Compound & Symmetry & Case & Functional & Remark & Highest zone-center phonon frequency [cm-1] \\
\hline
YHg & Pm-3m & +1% biaxial strain in the (001) plane & PET-OMat-S (machine-learned potential) & without LO-TO splitting & 88 \\
LaLuO$_{3}$ & #156 & - & SevenNet-l3i5 (machine-learned potential) & without LO-TO splitting & 509 \\
MgCd$_{2}$SSe$_{2}$ & #164 & - & PET-OMat-S (machine-learned potential) & without LO-TO splitting & 270 \\
IrCoSi$_{2}$ & #26 & - & PET-OMat-S (machine-learned potential) & without LO-TO splitting & 436 \\
Ge$_{5}$C$_{3}$ & #215 & - & PBEsol & without LO-TO splitting & 609 \\
rhombohedral LaAlO$_{3}$ & - & - & LDA & without LO-TO splitting & 778 \\
Ga$_{3}$AlN$_{3}$Sb & #156 & - & PET-OMAD-S (machine-learned potential) & without LO-TO splitting & 691 \\
RuCo$_{2}$Si$_{6}$ & #164 & - & SevenNet-l3i5 (machine-learned potential) & without LO-TO splitting & 430 \\